DFT results

[PBEsol] InBN2 (space group No. 156): lowest optical phonon at the zone centre (negative if imaginary) = 175.3 cm⁻¹
[r2SCAN] ferroelectric lithium tantalate: lowest optical phonon at the zone centre (negative if imaginary) = 144.3 cm⁻¹
[r2SCAN] YAlO3 (space group R-3c): lowest optical phonon at the zone centre (negative if imaginary) = 40.47 cm⁻¹
[MACE-MPA-0 (machine-learned potential)] InGa4AlN6 (space group Cm): lowest optical phonon at the zone centre (negative if imaginary) = 103.2 cm⁻¹
[PET-MAD-S 1.6 (machine-learned potential)] InGaAlAs3 (space group No. 156): lowest optical phonon at the zone centre (negative if imaginary) = 33.00 cm⁻¹
[SevenNet-0 (machine-learned potential)] Sb2Ga2PAs3 (space group No. 8): lowest optical phonon at the zone centre (negative if imaginary) = 29.17 cm⁻¹
[PBE] niobium diselenide (NbSe2), nanosheet, strained +3.6% along both in-plane axes: lowest optical phonon at the zone centre (negative if imaginary) = 112.1 cm⁻¹
[PET-OMAD-S (machine-learned potential)] W2TeReO12 (space group No. 47): lowest optical phonon at the zone centre (negative if imaginary) = -210.8 cm⁻¹